crystal & case & functional & remark & log10 of the equilibrium fractional coverage by the intact molecule at 250 °C, ignoring reactions \\
\hline
OH-terminated amorphous SiO$_2$ (4.1 OH nm⁻²) & tetrakis(ethylmethylamido)hafnium adsorbed on a full inhibitor layer of butylphosphonic acid (bound by BuPO3H2 + OH* → PC4H10O3* + H2O; 3.4 per nm²), lateral cell area 1.45 nm², under 10 Pa of gas & transition-state theory on optB88-vdW//r²SCAN+rVV10 & not checked against measurements; one patch of a glass that a learned potential made; the slab has a lower form; with estimated vibrations & -4.2 \\